| Crystal | Symmetry | Theory | Formation energy [eV/atom] |
|---|---|---|---|
| monoclinic CdHgSb₄S₈ | C2/m, no. 12 | r2SCAN+D3(BJ) | -0.42 |